Calculated properties

Within r2SCAN meta-GGA, Co substituting for Al at the Σ5 (310)[001] symmetric tilt grain boundary in CsCl-type RhAl (substituting for Al 1.3 Å from the boundary plane, one solute atom per 0.84 nm²) (remark: not checked against measurements) is found to have a segregation energy from a substitutional site in bulk RhAl (negative if bound) of -0.27 eV.